DFT results

crystal; symmetry; case; functional; result; experiment
Hg2SnS4; I-4; -; r2SCAN+rVV10; atomic volume 25.0 Å³ per atom; -
trigonal BeZrN2; P3m1, trigonal; -; HSEsol; heat of formation -1.37 eV atom⁻¹; -
Ta6Au3N2; C2/m; -; r2SCAN; heat of formation -0.55 eV atom⁻¹; -
Ag2S; P212121; -; HSE06; net magnetization 0.00 μB/atom; -
tetragonal Cu16CdZn7Si7PoTe32; P-42m, tetragonal; -; HSEsol; net magnetization 0.00 μB/atom; -
CaYCuAs2; P63mc; -; r2SCAN; atomic volume 21.9 Å³ per atom; -
trigonal Mg2CdB30C6N24(0001) surface; P-3, trigonal; -; r2SCAN; E_vac − E_VBM 5.57 eV; -
cubic Laves phase lanthanum dialuminide; -; -; r2SCAN; "density 4.76 g/cm³; decomposition energy ΔEd (compound minus competing phases) -66 meV per atom; cohesive energy (E_coh) 4.25 eV atom⁻¹; DOS at EF 0.62 per eV per atom"; density 4.74 g/cm³ (X-ray density)
Mg2CdBe2Te5; P21; -; r2SCAN+rVV10; "shear modulus G 20 GPa; Young modulus 53 GPa"; -
monoclinic Cs5Rb10Cu15SbO4(AsO4)9; Cm, monoclinic; -; r2SCAN; bulk modulus B 25 GPa; -
tetragonal Sc10Zr10Ru15Ag9Si; I4, tetragonal; -; r2SCAN; net magnetization 0.00 μB/atom; -
orthorhombic NiPd3Hg2Al3; Amm2, orthorhombic; -; r2SCAN; net magnetization 0.00 μB/atom; -
tetragonal Ti3NbTc4(116) surface; I4/mmm, tetragonal; -; r2SCAN; γ_surf 2.92 J/m^2; -
KNi12Be8CdAs4; Pmmm; -; r2SCAN; heat of formation -0.37 eV atom⁻¹; -
Fe7Co4Ga; P-1; -; r2SCAN; atomic volume 11.7 Å³ per atom; -
NaLuPt6Ag2B2; Amm2; (001) surface; r2SCAN; "E_ads(H) from r2SCAN -0.29 eV; E_ads(S) from r2SCAN -1.29 eV; r²SCAN adsorption energy difference ΔE_H* − ΔE_S* 0.99 eV"; -